tetragonal (P42/nmc) HfO2 with Dy on 6.25% of the cation sites and compensating vacancies on 1.56% of the O sites, stress-free, one quasi-random Hf30Dy2O63 cell by DFT (r2SCAN) (remark: not checked against measurements; the tetragonal cell has distorted in this method) → shortest pseudocubic lattice parameter 5.095 Å, b_pc (a_pc ≤ b_pc ≤ c_pc) 5.101 Å, longest pseudocubic lattice constant 5.208 Å
Ca-doped tetragonal (P42/nmc) HfO2 with Ca on 6.25% of cation sites and compensating vacancies on 3.12% of O sites, film constrained in plane to the (001) net of the polar phase, biaxially strained by -2%, own lowest-energy orientation, alloy modeled by one Hf30Ca2O62 SQS by r²SCAN+rVV10 (remark: not checked against measurements; the tetragonal cell is distorted, and is tetragonal only on average) → shortest pseudocubic lattice parameter 4.922 Å, b_pc (a_pc ≤ b_pc ≤ c_pc) 5.136 Å, longest pseudocubic lattice constant 5.145 Å